Calculations on Ni substituting for Co (Ni_Co) in B2 AlCo (space group Pm-3m) (1 out of 16) with r2SCAN meta-GGA yield a substitution energy of -0.01 eV. Calculations on Mg substituting for In (Mg_In) (site 1 of 4) in CaIn9Y2 (space group P4/mmm) (1 out of 18) with MACE-MPA-0 (machine-learned potential) yield a substitution energy of 0.11 eV. With r2SCAN+D3(BJ)-ATM, we obtain for P substituting for Te in KMgTlSiTe4 (space group I222) (1 in 16) (remark: doubtful: it includes the strain energy of another functional's geometry) a substitution energy of 1.79 eV. With DFT-LDA, we obtain for Bi substituting for Hg (Bi_Hg) (site 2 of 3) in Hg3Se5Zn2 (space group Cm) (1 out of 9) (remark: doubtful: it includes the strain energy of another functional's geometry) a substitution energy of 1.01 eV. Calculations on Al substituting for Ga (Al_Ga) in GaIr3Si4Y2 (space group P-4m2) (1 out of 4) with rev-vdW-DF2 (remark: doubtful: it includes the strain energy of another functional's geometry) yield a substitution energy of -0.63 eV. Calculations on Ru substituting for Ta (Ru_Ta) in Ba4O9Ta2 (space group P63/m) (1 out of 4) with r2SCAN+D3(BJ) (remark: doubtful: it includes the strain energy of another functional's geometry) yield a substitution energy of 7.30 eV. With r2SCAN+SOC, we obtain for Na substituting for Hf (Na_Hf) in Al2HfTi (space group P4/mmm) (1 out of 8) (remark: doubtful: it includes the strain energy of another functional's geometry) a substitution energy of 2.13 eV. With r2SCAN+D3(BJ), we obtain for Ta substituting for Nb (site 1 of 2) in NbS3-I (space group P-1) (1 in 8) a substitution energy of 0.21 eV. With PET-OMat-S (machine-learned potential), we obtain for Ti substituting for Nb (Ti_Nb) in Ba2BiNbO6 (space group I4/m) (1 out of 4) a substitution energy of 0.07 eV. Calculations on S substituting for As (S_As) (site 1 of 2) in Al3AsPSb (space group P3m1) (1 out of 8) with DFT-LDA (remark: doubtful: it includes the strain energy of another functional's geometry) yield a substitution energy of -0.16 eV. Calculations on As substituting for N in SbN2F5 (space group Immm) (1 in 8) with DFT-LDA (remark: doubtful: it includes the strain energy of another functional's geometry) yield a substitution energy of 3.01 eV. Calculations on P substituting for N (P_N) (next to 3 Hf and 3 V) in Ga2HfN2V3 (space group P3m1) (1 out of 8) with MS0 yield a substitution energy of 2.57 eV. Calculations on Fe substituting for Al (Fe_Al) in FeSi-type AlPd (1 out of 16) with HSE06 hybrid DFT yield a substitution energy of 1.82 eV. With DFT-LDA, we obtain for Cl substituting for Se (Cl_Se) in Bi2PtSe (space group R-3m) (1 out of 7) (remark: doubtful: it includes the strain energy of another functional's geometry) a substitution energy of -0.95 eV. With PET-OMat-S (machine-learned potential), we obtain for bismuth incorporated on the iridium sublattice in IrGe4 (space group P3_121) (1 in 6) a substitution energy of 3.26 eV. Calculations on Rh substituting for Co (Rh_Co) in CaCo2PSi (space group I4mm) (1 out of 10) with SevenNet-0 (machine-learned potential) yield a substitution energy of -0.47 eV. Calculations on Ni substituting for Pd (Ni_Pd) (site 4 of 4) in Pd3Ta (space group P21/m) (1 out of 24) with WC (remark: doubtful: it includes the strain energy of another functional's geometry) yield a substitution energy of 0.39 eV. Calculations on Nb substituting for vanadium (Nb_V) in N4Ti4V (space group I4/m) (1 out of 4) with MACE-MPA-0 (machine-learned potential) yield a substitution energy of 0.00 eV. Calculations on Ga substituting for Pt in Pt2NiCu9 (space group P-3m1) (1 in 6) with GGA-PBEsol yield a substitution energy of -0.41 eV. With HSE06 hybrid DFT, we obtain for Ti substituting for Mo (Ti_Mo) in CGa2Mo2 (space group P63/mmc) (1 out of 16) (remark: doubtful) a substitution energy of -1.50 eV. With r2SCAN meta-GGA, we obtain for Sn substituting for Al (site 4 of 5) in InAl5As4Sb2 (space group P3m1) (1 in 20) a substitution energy of 1.45 eV. With HSE06 hybrid DFT, we obtain for Fe substituting for Ru (Fe_Ru) in BaGe2NiRu (space group I-4m2) (1 out of 5) a substitution energy of 2.21 eV. Calculations on Te substituting for Bi (Te_Bi) in ullmannite-type BiIrSe (1 out of 8) with vdW-DF-cx (remark: doubtful: it includes the strain energy of another functional's geometry) yield a substitution energy of 0.06 eV. With GAM, we obtain for Bi substituting for Nb (Bi_Nb) in AuNb3 (space group Pm-3n) (1 out of 24) a substitution energy of 0.92 eV.